Calculated properties

Task: estimate the DFT-r2SCAN result for EuY3V4O16 (C222).
Answer: mean Bader charge (Eu) 2.20 e, mean Bader charge (Y) 2.32 e, mean Bader charge (V) 2.27 e and mean Bader charge (O) -1.14 e

Task: estimate the DFT-r2SCAN result for Ca2IrAgN (P4/mmm, #123).
Answer: mean Bader charge (Ca) 1.40 e, mean Bader charge (Ir) -0.43 e, mean Bader charge (Ag) -0.99 e and mean Bader charge (N) -1.38 e

Task: estimate the DFT-r2SCAN result for Pd8SbP2 (C2/m, #12).
Answer: mean Bader charge (Pd) -0.09 e, mean Bader charge (Sb) 0.55 e and mean Bader charge (P) 0.08 e

Task: estimate the DFT-r2SCAN result for RbV2SbO8 (Pnma, #62).
Answer: mean Bader charge (Rb) 0.90 e, mean Bader charge (V) 2.28 e, mean Bader charge (Sb) 3.19 e and mean Bader charge (O) -1.08 e

Task: estimate the DFT-r2SCAN result for AgZnPdF6 (C2/c, #15).
Answer: mean Bader charge (Ag) 0.93 e, mean Bader charge (Zn) 1.51 e, mean Bader charge (Pd) 1.55 e and mean Bader charge (F) -0.66 e

Q: What does DFT-r2SCAN give for Ca6Zn5Si (Cmmm, #65)?
A: The mean Bader charge (Ca) is 1.30 e, the mean Bader charge (Zn) is -1.18 e and the mean Bader charge (Si) is -1.91 e.

Task: estimate the DFT-r2SCAN result for La2MoSiO8 (P2_1/c, #14).
Answer: mean Bader charge (La) 2.27 e, mean Bader charge (Mo) 2.76 e, mean Bader charge (Si) 3.30 e and mean Bader charge (O) -1.33 e

Q: What does DFT-r2SCAN give for LiFe6Ge5 (R-3m, #166)?
A: The mean Bader charge (Li) is 0.88 e, the mean Bader charge (Fe) is 0.17 e and the mean Bader charge (Ge) is -0.38 e.